{"compound": "a-InGaZnO4 at a low density of 5.53 g/cm³", "system": "O atom (bonded to 1 In, 1 Ga and 2 Zn; 2.46 Å from the defect) at interstitial H (charge -1; as H on metal; nearest metals Zn at 1.7 Å, In at 1.9 Å, Zn at 2.9 Å, In at 2.9 Å and In at 3.4 Å)", "method": "r²SCAN", "remark": "such values missed their lab check; a learned potential made the glass; usually not the lowest form at this charge", "¹⁷O NMR quadrupolar coupling parameter C_Q [MHz]": 2.47, "quadrupolar asymmetry": 0.25}